Calculated properties

gas-phase reaction BCl2(OMe) → BHCl2 + HCHO
functional: transition-state theory on PBE0-D3(BJ)
remark: not checked against measurements
log10 of the high-pressure rate constant in s⁻¹ (200 °C): -17.6
log10 of the high-pressure rate constant in s⁻¹ (300 °C): -12.2
log10 of the high-pressure rate constant in s⁻¹ (400 °C): -8.4

amorphous InGaZnO4 of low density (5.24 g/cm³), Zn atom (bonded to 3 O; 3.88 Å from the defect) at an O vacancy holding one H (charge -1; as H on metal; the missing O was bonded to 1 Ga and 2 Zn; nearest metals Zn at 1.6 Å, Ga at 1.7 Å, Zn at 2.1 Å, Zn at 2.8 Å and Zn at 3.7 Å)
functional: HSE06 on r2SCAN geometries
remark: such values missed their lab check; a learned potential made the glass; it may ionize in a larger cell; metals trap two of the electrons, and in HSE06 such forms are almost never as stable as charge +1
quadrupole coupling C_Q of ⁶⁷Zn: 52.6 MHz

gaseous WCl(OH), name: chloro(hydroxo)tungsten
functional: ωB97M-V//ωB97X-D3(BJ)
remark: a ground state's spin is unsure
ground-state spin multiplicity: 3

intermediate of the gas-phase ligand exchange Ni(CH2CHCH2)Cp + AlI3 → NiCpI + Al(CH2CHCH2)I2, singlet, with both the reactant and the product bonds
functional: r2SCAN-D4//ωB97X-D3(BJ)
remark: not checked against measurements
enthalpy at 298 K relative to the separated reactants: -79.9 kJ/mol